hydroxylated (-111) surface of monoclinic HfO2 with 2.3 terminal and 2.3 bridging OH groups per nm², surface Hf atom (bonded to 7 O and H; 2.0 Å below the adsorbate-free surface's top heavy atom) beside intact adsorbed trisilylamine, coverage 0.76 per nm²
functional: r2SCAN ΔSCF on r2SCAN+rVV10 geometries
remark: its lab check passed, but had no case like this; less sure for a transition metal in a compound
Hf 4f7/2 binding energy shift relative to the substrate peak: 0.20 eV
Hf 4f7/2 initial-state shift vs. the substrate line: 0.22 eV
final-state (screening) contribution to the Hf 4f7/2 binding energy shift from the substrate line: -0.02 eV

low-cristobalite SiO2 (101) facet carrying trimethylsilyloxy groups at 2.4/nm² and OH at 2.4/nm², Hf atom (bonded to 4 F, and to O of the surface) of intact adsorbed HfF4, coverage 0.61 per nm²
functional: r2SCAN ΔSCF on r2SCAN+rVV10 geometries
remark: not checked against measurements; one of several forms of this termination; less sure for a transition metal in a compound
Hf 4f7/2 core-level shift with respect to Hf bound to 4 F atoms in gaseous HfF4: -2.17 eV
Hf 4f7/2 binding-energy shift excluding final-state relaxation, relative to Hf coordinated to 4 F in gaseous HfF4: -0.93 eV
final-state relaxation contribution to the Hf 4f7/2 chemical shift from hafnium bonded to 4 fluorine atoms in the free HfF4 molecule: -1.24 eV

gaseous tetrakis(diethylamido)hafnium (Hf(NEt2)4), Hf atom (bonded to 4 N), isolated molecule
functional: r2SCAN ΔSCF on r2SCAN+rVV10 geometries
remark: its lab check passed, but lacked some of these elements; less sure for a transition metal in a compound
Hf 4f7/2 core-level shift with respect to Hf bound to 4 Cl atoms in gaseous HfCl4: -4.22 eV
Hf 4f7/2 binding-energy shift excluding final-state relaxation, relative to Hf coordinated to 4 Cl in gaseous HfCl4: -3.67 eV
final-state relaxation contribution to the Hf 4f7/2 chemical shift from hafnium bonded to 4 chlorine atoms in the free HfCl4 molecule: -0.55 eV

AlN(10-10) slab with each top Al terminated by a single NH2 and each top N by a single H, Hf atom (bonded to 4 Cl, and to 2 N of the surface) of intact adsorbed HfCl4, coverage 1.08 per nm²
functional: HSE06 ΔSCF on r2SCAN+rVV10 geometries
remark: not checked against measurements; less sure for a transition metal in a compound
Hf 4f7/2 core-level shift with respect to Hf bound to 4 Cl atoms in gaseous HfCl4: -3.26 eV

zinc-blende ZnS(110), with one H2S for each top Zn, a third of them split into SH and H, Hf atom (in C6H18HfN3; bonded to 3 N, and to 2 S of the surface) of the adsorbed product of the step S-H* + Hf(NMe2)4 → S-Hf(NMe2)3* + HNMe2, coverage 0.82 per nm²
functional: HSE06 ΔSCF on r2SCAN+rVV10 geometries
remark: not checked against measurements; the surface is metastable, as it has a lower form; the product may have lower forms; less sure for a transition metal in a compound
Hf 4f7/2 BE shift vs. Hf coordinated by 4 N in a free TDMAH molecule: -0.17 eV

hydroxylated α-Al2O3(0001) slab carrying 15.3 bridging OH groups per square nanometer of surface, Hf atom (bonded to 4 F, and to 3 O of the surface) of intact adsorbed HfF4, coverage 0.73 per nm²
functional: HSE06 ΔSCF on r2SCAN+rVV10 geometries
remark: not checked against measurements; less sure for a transition metal in a compound
Hf 4f7/2 core-level shift with respect to Hf bound to 4 F atoms in gaseous HfF4: -4.43 eV

Ir(111) with one fcc-bound O atom per four top-layer Ir atoms (2×2 periodicity), Hf atom (bonded to 4 Cl, and to O of the surface) of intact adsorbed HfCl4, coverage 0.98 per nm²
functional: r2SCAN ΔSCF on r2SCAN+rVV10 geometries
remark: not checked against measurements; less sure for a transition metal in a compound
ΔEB(Hf 4f7/2) relative to Hf bound to 4 Cl in HfCl4(g), with the adsorbate-free work function φ added to the Fermi-referenced EB: -2.37 eV
initial-state Hf 4f7/2 binding energy shift (vs. Hf bound to 4 Cl in gaseous HfCl4, work function of the adsorbate-free surface added): 0.05 eV
screening contribution to the Hf 4f7/2 binding energy shift with respect to Hf bound to 4 Cl in gaseous HfCl4, with the work function of the adsorbate-free surface added: -2.42 eV

hydroxylated (001) face of anatase-phase TiO2 bearing 4.7 terminal OH groups per square nanometer, Hf atom (in C11H24HfN3; bonded to 3 N and 5 C, and to O of the surface) of reacted HfCp(NMe2)3 (turned into C11H24HfN3 (with H from the slab, on O)), coverage 0.78 per nm²
functional: HSE06 ΔSCF on r2SCAN+rVV10 geometries
remark: not checked against measurements; the real surface's full reconstruction is left out; other products may be lower; less sure for a transition metal in a compound
ΔEB(Hf 4f7/2) vs. gas-phase CpHf[N(CH3)2]3 (Hf bonded to 3 N and 5 C): 0.46 eV

bare C54-phase TiSi2(001), Hf atom (bonded to 4 N, and to 2 Si of the surface) of intact adsorbed Hf(NMe2)4, coverage 0.64 per nm²
functional: RPBE ΔSCF on r2SCAN+rVV10 geometries
remark: not checked against measurements; the thin slab distorts; the surface is metastable, as it has a lower form; less sure for a transition metal in a compound
core-level Hf 4f7/2 binding-energy shift (relative to Hf bonded to 4 N in gaseous Hf(NMe2)4, after adding the adsorbate-free surface's work function): -1.05 eV

uncovered (0001) face of ruthenium, Hf atom (bonded to 4 Br, and to 4 Ru of the surface) of intact adsorbed HfBr4, coverage 0.99 per nm²
functional: PBEsol ΔSCF on r2SCAN+rVV10 geometries
remark: not checked against measurements; less sure for a transition metal in a compound
ΔEB(Hf 4f7/2) relative to Hf bound to 4 Br in HfBr4(g), with the adsorbate-free work function φ added to the Fermi-referenced EB: -3.19 eV

clean (-111)-oriented monoclinic ZrO2 surface, Hf atom (in Cl3Hf; bonded to 3 Cl, and to 2 O of the surface) of the adsorbed product of the step HfCl4 → HfCl3* + Cl*, coverage 0.75 per nm²
functional: HSE06 ΔSCF on r2SCAN+rVV10 geometries
remark: not checked against measurements; the product may have lower forms; less sure for a transition metal in a compound
Hf 4f7/2 core-level shift with respect to Hf bound to 4 Cl atoms in gaseous HfCl4: -2.11 eV

H-covered Si(100)-p(2×1) with all dimers doubly occupied (one H per dimer Si), Hf atom (in C13H17HfO; bonded to O and 10 C, and to Si of the surface) of the adsorbed product of the step Si-H* + Hf(MeCp)2Me(OMe) → Si-Hf(MeCp)2(OMe)* + CH4, coverage 0.85 per nm²
functional: r2SCAN ΔSCF on r2SCAN+rVV10 geometries
remark: not checked against measurements; the product may have lower forms; less sure for a transition metal in a compound
core-level Hf 4f7/2 binding-energy shift (relative to Hf bonded to O and 11 C in gaseous Hf(MeCp)2Me(OMe)): -0.34 eV
initial-state part of the Hf 4f7/2 shift (relative to Hf bonded to O and 11 C in gaseous Hf(MeCp)2Me(OMe)): 1.17 eV
final-state (screening) part of the Hf 4f7/2 shift (relative to Hf bonded to O and 11 C in gaseous Hf(MeCp)2Me(OMe)): -1.51 eV